Ca₅VO₆ (C2/m, monoclinic), substitutional S impurity at the O site (site 1 of 2), 1 out of 24 by r2SCAN+rVV10 (remark: not the ground state; doubtful: it includes the strain energy of another functional's geometry) => energy of substitution 3.31 eV
Al₄N₂AsP (Cc, monoclinic) by AM05 => density of electronic states g(E) within roughly 0.4 eV on either side of the Fermi level 0.070 states/eV per atom